HfZr2VN4 [Pmm2] (NM calculation) was studied in DFT-PBEsol, where its D(E) averaged from about 0.4 eV below to about 0.4 eV above EF equals 0.497 states/eV per atom. Within MS2, Ti5NbC3N3 [Cm] (uniaxial strain ε = -1.6% along [100]) is found to have a D(E) averaged from about 0.4 eV below to about 0.4 eV above EF of 0.319 states/eV per atom.